Calculated properties

We ran r2SCAN meta-GGA on TiNbAl2 [#123] and found that its formation energy is -0.43 eV/atom.
We ran r2SCAN meta-GGA on Er5Tl3 [#193] and found that its nearest neighbours (Er–Tl) is 3.10 Å.